DFT results

| Compound | Symmetry | System | Method | Remark | Result |
|---|---|---|---|---|---|
| α-quartz SiO<sub>2</sub> | P3<sub>2</sub>21, trigonal | Si-site Cr, charge -1, spin 3/2, about C2 symmetry, nucleus: O with 2 Si at 1.61 to 1.62 Å, 3.76 Å from the atom with the most spin, mean of 2 alike | PBEsol on HSE06 geometries | - | isotropic ¹⁷O hyperfine coupling a -0.63 MHz; axial ¹⁷O hyperfine coupling b (A∥ = a + 2b) -0.19 MHz; quadrupole coupling eQVzz/h of ¹⁷O -5.12 MHz; net spin on the atom (in its Voronoi cell) 0.001 electrons |
| monoclinic HfO2 | P21/c | La on Hf's site next to a vacancy of O, charge 0, spin 1/2, on the O site with 3 Hf at a mean 2.08 Å, about C1 symmetry, nucleus: O with 4 Hf at 2.15 to 2.29 Å, 2.17 Å from the atom with the most spin | r2SCAN on HSE06 geometries | in a test radical the isotropic part was over 25% off the all-electron value | isotropic ¹⁷O hyperfine coupling a -22.7 MHz; axial ¹⁷O hyperfine coupling b (A∥ = a + 2b) -5.87 MHz |